Computed values

[PBEsol] Pd₇Se₂ in P2₁/c, #14: shear modulus = 39 GPa, Young's modulus = 107 GPa